Simulation summary

At the r2SCAN level, Ru [P63/mmc] (in shear on (11-20) along [0001], other stresses relaxed) (remark: not checked against measurements; approximate; only a few wavevectors were tested) shows a true stress at the onset of the first instability (soft phonon mode) of 17.9 GPa and an engineering shear strain at the onset of instability of 10.6 %.

At the r2SCAN level, the vacancy-H pair (V_La–H_i) in rhombohedral LaAlO3 (charge -2, C2 symmetry, local vibrational mode: the 2nd highest of 2, a bend or wag of H across its bond to O) shows a harmonic wavenumber ν̃ of 972 cm⁻¹ and an ω_harm (¹⁶O→¹⁸O, one O at 0.97 Å from defect H) of 969 cm⁻¹.

According to HSE06, the Be-vacancy pair (Be_Ga–V_O) in beta-Ga2O3 (charge-state-specific ground-state geometry) (remark: not checked against measurements) has a lowest principal value of the elastic dipole tensor for q = -1, E_F = E_VBM (positive = expansive) of -12.4 eV, a middle principal elastic dipole moment at charge -1, Fermi level at VBM (sign convention: positive expands the crystal) of -1.6 eV and a largest principal value of the elastic dipole tensor in charge state -1 with the Fermi level at the VBM (positive for lattice expansion) of 3.1 eV.

According to HSEsol, the Ga-H pair (Ga_Si–H_i) in alpha-quartz SiO2 [P3_221] (charge-state-specific ground-state geometry) (remark: the supercell may bias an open shell's anisotropy; not checked against measurements) has a lowest principal value of the elastic dipole tensor for q = +1, E_F = E_VBM (positive = expansive) of -2.8 eV, a middle principal elastic dipole moment at charge +1, Fermi level at VBM (sign convention: positive expands the crystal) of 2.6 eV and a largest principal value of the elastic dipole tensor in charge state +1 with the Fermi level at the VBM (positive for lattice expansion) of 4.2 eV.